Computed values

Crystal, System, Functional, Remark, Result
antiparallel bilayer of CdI2-type ZnCl2 on HfS2 in AbC CbA stacking, "sites lettered from the bottom, anions in capitals, strained to a common lattice", HSE06-D3(BJ) on r2SCAN+rVV10 geometries, not checked against measurements, electrostatic potential step (vacuum above minus below) 63.1 mV
polar orthorhombic (Pca21) Hf0.5Zr0.5O2 with Gd on 6.25% of the cation sites and compensating vacancies on 1.56% of the O sites, "clamped to the polar phase's (001) plane at +2% biaxial strain, in its own lowest orientation, one quasi-random Hf15Zr15Gd2O63 cell", HSE06 on r2SCAN+rVV10 geometries, not checked against measurements; 4f levels left out, calculated band gap (counting any defect levels) 4.92 eV